Calculated properties

evGW0@r2SCAN gives Ge_Si in SnHfSi₂O₇ [C2, no. 5] (doped with 25% germanium) (remark: doubtful: the cells may differ in a second way, such as a distortion that only some of them made, so their differences needn't come from the stated change) a computed largest Eg near the Fermi energy of 5.014 eV and a computed occupied-unoccupied gap of 5.014 eV.